First-principles data

| compound | system | theory | remark | result |
|---|---|---|---|---|
| amorphous oxide with a metal composition of In:Ga:Zn = 5:1:3 | Zn atom (bonded to 5 O; 3.97 Å from the defect) at interstitial H (charge -1; as a hydroxyl; nearest metals Zn at 2.4 Å, In at 2.6 Å, Zn at 2.6 Å, In at 2.7 Å and Zn at 2.9 Å) | DFT (r2SCAN) | such values missed their lab check; a learned potential made the glass; it may ionize in a larger cell; metals trap two of the electrons, and in HSE06 such forms are almost never as stable as charge +1; includes a lasting rearrangement of the glass | nuclear quadrupole coupling constant C_Q of ⁶⁷Zn -12.8 MHz; η (EFG) 0.73 |
| non-crystalline SiO2 | reaction Si-O + HBr → Si-Br + H-O of one molecule with one Si-O bond, host alone without the guest molecule, one representative 1.61 Å bond in a 158° Si–O–Si linkage, with 4 O ligands on the Si to be attacked and 2 Si on the leaving O | r²SCAN+rVV10 | a learned potential made the glass | Bader charge on the attacked Si atom 3.27 e; QTAIM charge of the leaving O atom -1.64 e |
| amorphous TiO2 with 4.1 OH per nm² | MoCl5 adsorbed, 1.46 nm² cell | r²SCAN+rVV10 | not checked against measurements; includes a surface proton's move; one patch of a glass that a learned potential made | energy change on adsorption of the intact molecule (negative if bound) -1.52 eV |
| amorphous InGaZnO4 cooled from the melt at 270 K/ps | Ga atom (bonded to 4 O; 3.75 Å from the defect) at an O vacancy (charge +2; the missing O was bonded to 1 In, 1 Ga and 1 Zn; nearest metals Zn at 1.7 Å, In at 2.1 Å, Ga at 2.9 Å, Zn at 3.2 Å and Zn at 3.5 Å) | LAK on r²SCAN geometries | such values missed their lab check; a learned potential made the glass; includes a lasting rearrangement of the glass | ⁷¹Ga QCC (C_Q) 12.2 MHz |
| clean Ru(0001) | dicarbonyl(cyclopentadienyl)cobalt adsorbed on a full inhibitor layer of acetylacetone (enol) (bound by Hacac → C5H7O2* + ½ H2; 2.5 per nm²), lateral cell area: 1.57 nm² | optB88-vdW//r²SCAN+rVV10 | not checked against measurements; it binds more strongly between the inhibitors | energy change on adsorption of the intact molecule (negative if bound) -0.83 eV |
| an isolated pair of neutral O and Mo atoms | lowest electronic state found, classical scattering by the repulsive part of the potential, O striking Mo at rest, by laboratory energy | scalar-relativistic r²SCAN | not checked against measurements | nuclear stopping cross section at 117 eV 71.2 eV Å²; nuclear stopping cross section at 350 eV 134 eV Å²; nuclear stopping cross section at 1167 eV 228 eV Å²; nuclear stopping cross section at 3500 eV 308 eV Å² |
| polar orthorhombic (Pca21) Hf0.5Zr0.5O2 with La on 6.25% of the cation sites and compensating vacancies on 1.56% of the O sites | clamped to the polar phase's (111) plane at +2% biaxial strain, in its own lowest orientation, one quasi-random Hf15Zr15La2O63 cell | r²SCAN+rVV10 | - | mean La charge state from Bader partitioning, positive for electron loss 2.15 e; mean Hf charge state from Bader partitioning, positive for electron loss 2.73 e; mean Zr charge state from Bader partitioning, positive for electron loss 2.68 e; mean O charge state from Bader partitioning, positive for electron loss -1.36 e |
| Cu2O(100) with 5.6 bridging OH/nm² (model of native copper oxide) | tetrakis(dimethylamido)hafnium adsorbed on a full inhibitor layer of butylphosphonic acid (bound by BuPO3H2 + OH* → PC4H10O3* + H2O; 5.6 per nm²), lateral cell area: 1.43 nm² | HSE06-D3(BJ)//r²SCAN+rVV10 | not checked against measurements | energy change on adsorption of the intact molecule (negative if bound) -0.56 eV |
| interstitial H in amorphous In-Ga-Zn oxide (In:Ga:Zn = 1:3:2) | 32 sampled sites that can trap electrons, Fermi level at the conduction band minimum | hybrid DFT (HSE06) | a learned potential made the glass | percentage of sites with q = +1 as the lowest-energy charge state 100 % |
| SiH* → H* + Si* on Si-precovered Rh(211) (20.6 Si atoms/nm²) | simulation cell of 1.07 nm² in the surface plane | harmonic transition-state theory on r²SCAN+rVV10//rev-vdW-DF2 | the same calculation in rev-vdW-DF2 missed its lab check on clean surfaces' barriers; the surface itself rearranges; the layer rearranges into a lower form than its reference; the layer has a lower arrangement that the search missed; the barrier may be too high, as the path starts above the reactants' lowest state; counts from the reactant's rearranged layer; the top may be too high, as its layer is in a higher form than the reactant's; a lower path, on which other bonds change too, may exist; the slab's lower magnetic state isn't used | log10(k_1/s⁻¹), forward step, T = 200 °C 1.4; log10(k_1/s⁻¹), forward step, T = 300 °C 3.4; log10(k_1/s⁻¹), forward step, T = 400 °C 4.8 |
| interstitial B at the coincidence interface of C54 TiSi2(001) with two sheets of graphene | one solute atom per 0.59 nm², matched at 1:4 surface cells, rotated by 0.1°, graphene strained by -2.8% and -3.4%, with a the shortest axis and c the longest | r²SCAN+rVV10 | not checked against measurements; an idealized interface, with no sites tried inside the graphene | E_seg at the most stable site, relative to a bulk TiSi2 interstitial site (negative = bound) 0.03 eV |
| O-vacancy defect in an a-In-Zn-O film composition of In:Zn = 1:5 (atomic) | sample #1, 150 atoms | DFT (r2SCAN) | a learned potential made the glass; not checked against measurements; the RPA puts such levels lower in energy; corrected for the glass's own relaxation | E_c − E(+2/0), lowest-energy site for each charge state -0.40 eV |
| the aqueous reaction SiF(OSiH3)3 + H2O2 → HF + Si(OOH)(OSiH3)3 | undissociated molecules at 1 mol/L in pure water, no explicit solvent | ωB97M-V/C-PCM//B3LYP-D4 | checked against only a few measurements | G(products) − G(reactants) at 25 °C 54.0 kJ/mol |
| thermal ALD cycle IrCl(CO)3 / purge / N2H4 / purge for Ir on Ir(111) | doses: 10 Pa for 2 s then 100 Pa for 10 s, with 5 s purges | a mean-field microkinetic model on RPBE//rev-vdW-DF2 (worse than guessing on published processes) | this model missed its lab check; the model has no sink for the precursor's carbon, so any that stays limits growth; no growth of Ir; that may be false, as this functional puts deposition too far uphill | net per-cycle Ir growth at 100 °C 0.00 atoms/nm² |
| (0001) surface of fluorinated α-Al2O3, 15.3 F atoms/nm² | ligand transfer F* + SiCl3(CH3) → Cl* + SiFCl2(CH3), which hands Cl to a top Al atom (originally bonded to 3 O and 3 F), lateral cell area of 1.37 nm² | r²SCAN+rVV10 | a surface atom is also pulled from its site; the product has a lower form | ZPVE correction to ΔE_rxn (separated products relative to separated reactants) -0.02 eV |
| O vacancy close to the Si(001)/HfO2 interface | depth 2.7 Å in a-HfO2 from interface 1, top Si(001) face/HfO2, site bound to 3 Hf | TASK | one site in one model; shallow levels aren't counted; a nearby site is lower; a lower state of another sort isn't counted; a lower structure may be missing | thermodynamically stable charge state across the entire band gap of Si 2 e |
| amorphous In-Ga-Zn oxide (In:Ga:Zn = 4:1:1) | O atom (bonded to 3 In; 3.03 Å from the defect) at interstitial H (charge +1; as a hydroxyl; nearest metals Ga at 2.4 Å, In at 2.7 Å, In at 2.7 Å, Ga at 2.9 Å and Ga at 3.1 Å) | DFT (r2SCAN) | not checked against measurements; a learned potential made the glass; without the cell's charged background, about 0.2 eV higher per unit of positive charge; with the core hole its sign may differ | O 1s binding energy shift in the initial-state approximation, relative to the O mean in the pristine film -0.09 eV; initial-state chemical shift of the O 1s XPS binding energy from the same atom's defect-free value 0.04 eV |
| amorphous In-Ga-Zn oxide (In:Ga:Zn = 1:1:2) | Zn atom (bonded to 4 O; 3.91 Å from the defect) at an O vacancy holding one H (charge +1; as H on metal; the missing O was bonded to 1 In, 1 Ga and 2 Zn; nearest metals In at 2.0 Å, Zn at 2.3 Å, Zn at 2.4 Å, Ga at 2.7 Å and Zn at 3.5 Å) | DFT (r2SCAN) | not checked against measurements; a learned potential made the glass; includes a lasting rearrangement of the glass; without the cell's charged background, about 0.2 eV higher per unit of positive charge; with the core hole its sign may differ | Zn 1s binding energy shift in the initial-state approximation, relative to the Zn mean in the pristine film -0.22 eV; initial-state chemical shift of the Zn 1s XPS binding energy from the same atom's defect-free value 0.11 eV |
| otherwise H-terminated Si(110) | reaction Si3H8(g) → SiH(SiH3)2* + H* (dissociative adsorption) at two bonded surface atoms (bare Si and bare Si), 1.25 nm² slab cell | transition-state theory on HSE06-D3(BJ)//r²SCAN+rVV10 with a ωB97M-V cluster correction | r2SCAN+rVV10 missed its lab check on barriers | log10 of the rate coefficient in s⁻¹ for crossing the barrier out of the adsorbed state at 800 °C 10.4; log10 of the rate coefficient in s⁻¹ for crossing the barrier out of the adsorbed state at 1000 °C 10.7 |
| SiI2OH* → SiIOH* + I* on Ru/Si-terminated RuSi(110) with the CsCl structure | - | optB88-vdW//rev-vdW-DF2 | not checked against measurements | energy change of the surface reaction, each species adsorbed on its own 0.07 eV |
| freestanding ZrO2 membrane with (101) faces and 8 cation layers, derived from the polar oIII polymorph (Pca2_1) | polar axis along c, 3 H2O adsorbed on each surface and 1 H⁺ transferred from the positive to the negative surface per 37 Å² cell | r²SCAN+rVV10 | not checked against measurements | Δd_1,2/d_bulk (cation layers counted from the positive-polarization face) -9.6 %; Δd_2,3/d_bulk (cation layers counted from the positive-polarization face) 4.5 %; Δd_3,4/d_bulk (cation layers counted from the positive-polarization face) -2.1 %; Δd_4,5/d_bulk (cation layers counted from the positive-polarization face) 0.5 %; Δd_5,6/d_bulk (cation layers counted from the positive-polarization face) -0.5 %; Δd_6,7/d_bulk (cation layers counted from the positive-polarization face) 0.5 % |
| perovskite-type SrSnO3 | (001) layer biaxially strained by -1%, P21/m space group, pseudocubic a axis no longer than b | DFT (PBEsol) | the same calculation in PBEsol on the r2SCAN+rVV10 structure missed its lab check | aa component of the electronic dielectric tensor 4.43; optical dielectric constant along the b axis 4.42; optical permittivity ε_∞ along c 4.48 |
| wurtzite GaN with 4.17% B on the cation sublattice | -2% biaxially strained (0001) film, disorder represented by a single Ga46B2N48 SQS, concerted polarization flip through the flat-layered hexagonal structure | DFT (LDA) | - | spontaneous polarisation along c, taken as half the switched charge 147.6 μC/cm² |
| β-Si3N4 | Mg substitutional on Si, charge -1, spin 1/2, about Cs symmetry, nucleus: Si with 4 N at 1.73 to 1.74 Å, 3.34 Å from the atom with the most spin, mean of 4 alike | hybrid DFT (HSE06) | the isotropic part lacks core polarization | Fermi-contact hyperfine coupling a for silicon-29 3.35 MHz; silicon-29 dipolar hyperfine coupling constant (A∥ − A_iso)/2 -0.54 MHz |
| amorphous carbon-doped silicon oxide (SiCOH) with a methyl/Si molar ratio of two thirds (represented by Si27C18O45H54) | one He atom, at the bottleneck of one simulation cell, centered 1.77 Å from the nearest atom of the unperturbed glass, shortest guest–host contact He···H 2.18 Å | r²SCAN+rVV10 | the glass is a bond-switching model | site-to-site jump distance across the barrier 3.2 Å; largest net atomic displacement in the glass network on barrier crossing 0.3 Å; energy barrier for that single jump from its higher-energy side at coarser settings 0.02 eV; activation energy for that single hop out of the deeper well (coarser computational settings) 0.08 eV |
| tetragonal (P42/nmc) ZrO2 with Ce on 12.5% of the cation sites, the dopants occupying adjacent cation planes in turn, normal to the b axis of the polar phase | supercell of Zr28Ce4O64, σ_ij = 0 for all components | HSE06 on r²SCAN+rVV10 geometries | the same calculation in r2SCAN+rVV10 missed its lab check | energy relative to the polar orthorhombic Pca2_1 phase 13.0 meV per formula unit |
| reaction Co(acac)3(g) + 2 SiHCl3(g) + 3/2 H2(g) → CoSi(s) + SiCl4(g) + 6 C2H4(g) + 3 CO2(g) + 2 HCl(g) | acac: acetylacetonate | ωB97M-V with measured sublimation enthalpies and rev-vdW-DF2's formation energy of the solid | this method missed its lab check | heat of reaction at 298 K (ΔH) 3.35 eV |
| Zr-doped monoclinic HfO2 (space group P21/c), 50% of cation sites, with the dopants filling adjacent cation planes one after another normal to the b axis of the polar phase | supercell of Hf16Zr16O64, σ_ij = 0 for all components | DFT (PBEsol) | - | ε_r^S (static, mean) 19.4; lowest principal clamped static permittivity ε^S 15.9; intermediate principal static κ at fixed strain 20.1; maximum principal static dielectric constant, strain-clamped 22.2 |
| free-standing (112) slab of tetragonal (P42/nmc) Hf0.5Zr0.5O2 with 8 cation layers | orientation given in the axes of a 3.6 × 3.6 × 5.2 Å cell, Hf planes alternating with Zr planes, 2 H2O per surface, in-plane cell area 37 Å² | PBEsol on r²SCAN+rVV10 geometries | the same calculation in r2SCAN+rVV10 missed its lab check; it may have no barrier to the lower form; rough, as the bare film leaves this phase; only metastable | adsorption energy per H2O relative to the bare film (negative if favorable) -1.478 eV |
| bare Cu(111) | one impact of a neutral 35 eV Ar atom, incident along the normal, on a line that passes 0.71 Å from Cu at the top and 1.90 Å from Cu at the top, slab at 0 K, at the moment of the greatest force on the projectile | PBEsol on r²SCAN geometries | not checked against measurements; one trajectory, not a mean | potential energy U, with U = 0 for the slab at rest and the projectile infinitely far away 17.58 eV |
| a-HfO2 with a surface OH coverage of 6.7 per nm² | reaction [C6H5N]H* + Hf(NEtMe)4 → [C6H5N]Hf(NEtMe)3* + HNEtMe (Hf(NEtMe)4 = tetrakis(ethylmethylamido)hafnium) at a full inhibitor layer of aniline (bound by aniline + OH* → C6H6N* + H2O; 4.2 per nm²), 1.19 nm² supercell, gas pressure 10 Pa | transition-state theory on ωB97M-V//r²SCAN+rVV10 | not checked against measurements; a higher saddle may lie on the way; an unconfirmed saddle; crowded by its periodic images; one patch of a glass that a learned potential made; with estimated vibrations | log10(r_net / s⁻¹) per site at 150 °C, competing reactions neglected -23.4; log10(r_net / s⁻¹) per site at 250 °C, competing reactions neglected -20.3; log10(r_net / s⁻¹) per site at 350 °C, competing reactions neglected -18.2 |
| ring fragment cyclo[C(CH2CH3)(Si)CHCHCHCH] adsorbed on the Si-terminated CoSi2(111) facet | - | rev-vdW-DF2 | - | net Bader charge of the adsorbate 0.31 e; adsorbate-induced work function change, one adsorbate per 1.12 nm² -0.73 eV; highest harmonic wavenumber of the adsorbate 3130 cm⁻¹ |